rev-vdW-DF2 predicts that In substituting for W (next to 6 Se) in WSeTe [P-6m2] (1 in 8) has a substitution energy of 3.13 eV.